monoclinic HfO2, Sc-C pair (Sc_Hf–C_O), charge +2, spin 1/2, on the O site with 3 Hf at a mean 2.08 Å, about C1 symmetry, nucleus: C with 2 O at 1.37 to 1.42 Å, 2 Hf at 2.29 to 2.44 Å and 1 Sc at 2.65 Å, part of the defect and with the most spin / HSE06 / ¹³C Fermi contact term a 81.7 MHz / axial component b of the carbon-13 hyperfine tensor (A∥ = a + 2b) 59.2 MHz / net spin within the atom's Voronoi cell 0.537 electrons / spin-up minus spin-down s occupation in the atom's PAW sphere 0.021 electrons / site-projected net spin of p character (PAW sphere) 0.293 electrons
Ni2Si [Pnma, orthorhombic], Na diffusing by the vacancy mechanism, on Ni's site, paired with a vacancy of Ni, axes b < a < c / r²SCAN (remark: not checked against measurements) / solute–vacancy binding energy (positive = attractive) 0.33 eV
V2AlC [P63/mmc, hexagonal], O diffusing interstitially, in the fastest direction, within the (001) plane, under 1 bar of O2, as if the solution stayed dilute and no compound formed / r2SCAN+rVV10 + harmonic transition-state theory on rescaled r2SCAN geometries and vibrations (remark: not checked against measurements; one saddle of the network is mostly a move of host atoms, with an assumed prefactor; beyond the dilute limit, so only a formal value) / log10 P (permeability in atoms/m/s, T = 100 °C) 34.6 / log10 P (permeability in atoms/m/s, T = 400 °C) 27.0 / log10 P (permeability in atoms/m/s, T = 800 °C) 23.5
Rh [Fm-3m], in tension along [211], other stresses relaxed / r²SCAN (remark: run without spin, though a magnetic state lies lower at the highest stress) / strain energy at 1% tensile strain 1.8 meV/atom / strain energy at 2.5% tensile strain 10.7 meV/atom / strain energy at 5% tensile strain 40.0 meV/atom / strain energy at 7.5% tensile strain 83.2 meV/atom